Within r²SCAN, orthorhombic AlKO$_{2}$ (+1.6% biaxial strain in the (001) plane) is found to have a mean high-frequency relative permittivity of 2.577 and a long-wavelength refractive index n$_{∞}$ averaged over polarisation directions of 1.605. Experimentally, unstrained AlKO2 (Pbca) has a refractive index of 1.603 (at 589 nm).
Within r²SCAN, FeCr$_{3}$Hf$_{2}$ (space group No. 166) is found to have a magnetic moment per atom of 0.28 μ_B/atom.